DFT results

When interstitial hydrogen near the SiO2/Si(001) heterointerface (2.7 Å into the amorphous SiO2 from interface 1, bonded to 1 O at charge +1, bonded to 1 Si at charge -1) is calculated with TASK (remark: one site in one model; shallow levels aren't counted; its depth differs with its charge), the stable defect charge at E_F − E_V = 0, with E_V that of Si is 1 e and the defect charge state with the Fermi level at the Si conduction band edge is -1 e.
When the N_2O≡Si• dangling bond with added S, near the Si4O5N2/Si(001) interface (4.1 Å into the amorphous Si4O5N2 from interface 1) is calculated with HSE06 (remark: one site in one model; shallow levels aren't counted; a lower structure may be missing; the passivant also bonds to other atoms; its rebonding leaves an atom further out short of a bond), the stable defect charge at E_F − E_V = 0, with E_V that of Si is 1 e and the defect charge state with the Fermi level at the Si conduction band edge is -1 e.